With r²SCAN, we obtain for tetragonal ordered Cu<sub>2</sub>Cd<sub>0.5</sub>Zn<sub>0.5</sub>O<sub>4</sub> [I-4m2] a G of 21 GPa and a Young's modulus of 59 GPa.
Calculations on cubic tantalum monoxide (TaO) [Pm-3m] with r²SCAN yield a density of 13.17 g/cm³, an energy above the lowest-energy combination of other phases of 23 meV atom⁻¹, a crystal binding energy relative to isolated atoms of 7.56 eV per atom and a density of states at the Fermi energy of 0.27 per eV per atom.
With r²SCAN+rVV10, we obtain for a monoclinic Ag<sub>2</sub>Hg<sub>2</sub>InAsSe<sub>6</sub>(111) slab [Cm] a surface energy γ of 0.34 J m-2.
With r²SCAN, we obtain for tetragonal Nb<sub>2</sub>Ge [I4/mcm] a magnetic moment per atom of 0.00 μB per atom.